Computed values

HSE06-D3//r2SCAN+rVV10 predicts that ZrCl4 adsorbed on bare Ge(111), with adatoms and rest atoms (2×2) (coverage 0.60 per nm², intact) (remark: the same calculation in r2SCAN+rVV10 missed its lab check) has an E_slab+ads − E_slab − E_ads,free of -1.29 eV.

PW6B95-D3(BJ)//ωB97X-D3(BJ) predicts that the gas-phase abstraction reaction of Cl atoms with SiCl(CH3)3 to give SiCl(CH2)(CH3)2 and HCl (remark: the same calculation in ωB97M-V missed its lab check on activation energies; the saddle lies below the separated products) has an activation enthalpy at 298 K relative to the separated reactants on the doublet surface of -18.9 kJ/mol.

DD-r2SCAN predicts that a defect pair of a Si vacancy defect and a C antisite on the Si site in 4H-SiC [P63mc, hexagonal] (hexagonal and quasi-cubic Si sites, net spin 2 μB at charge 0 and 3 μB at charge -1, metastable configuration at charge 0) (remark: may be a broken-symmetry spin state; the spin is unsure; such values missed their lab check) has an emission linewidth at 0 K for electron capture by the 0 charge state of 0.32 eV and an emission linewidth at 0 K for hole capture by the -1 charge state of 0.33 eV.

r2SCAN+rVV10//rev-vdW-DF2 predicts that the step N2H4* → NH2NH* + H* on DMPD-precovered Ru(10-15) (1.2 DMPD/nm²) (1.69 nm² cell, dmpd: 2,4-dimethylpentadienyl) (remark: the same calculation in rev-vdW-DF2 missed its lab check on clean surfaces' barriers; any barrier to entering the layer is left out) has an apparent activation energy relative to the gas-phase reactant of -1.15 eV.

RPBE gives P diffusion along the coincidence interface of Cu(111) with bcc Ta(110) (14:10 surface unit cells, twist angle 10.2°, in-plane strain in Ta of 3.1% and -2.7%) (remark: the same calculation in r2SCAN missed its lab check; an idealized interface) an E(substitutional P) − E(most stable P state there) of 0.45 eV, an energy of substitutional P paired with an Cu-site vacancy, relative to the lowest-energy P state there of 0.75 eV and an E(P interstitial or interstitialcy) − E(most stable P state there) of 0.00 eV.

r2SCAN+rVV10 gives Si_Ga at the 180° domain wall parallel to (11-20) in hexagonal wurtzite GaN (one defect of charge +1 per 114 Å² of armchair inversion boundary) (remark: not checked against measurements; uncorrected for its images' field, which can attract the wall) a defect-to-DW binding energy (positive means attraction) of 0.131 eV and an unsigned energy difference of the defect between the two domains of 0.000 eV.

r²SCAN predicts that cubic SrTiO3 (Pm-3m) with a 6.25% Ta fraction on the Ti sublattice (1.0×10²¹ cm⁻³) (periodic dopants in the neutral charge state, lattice vectors of the r2SCAN-relaxed undoped host) (remark: not checked against measurements; forms that distort the whole host were lower) has an average linear lattice expansion if the cell were free to relax of 0.234 %, a lattice strain Δa/a_0 normalised by the number of dopant atoms per unit volume of 2.23 Å^3 and a computed band gap change due to dopant-induced lattice strain alone of -0.016 eV.

PBEsol predicts that co-substituted layered hexagonal AlN (no buckling allowed) with Ca at a cation fraction of 2.08% and O at an anion fraction of 2.08% (no applied stress, one SQS realization with cell contents Al47CaN47O) (remark: not checked against measurements) has an E − E_wz of 180.1 meV per formula unit.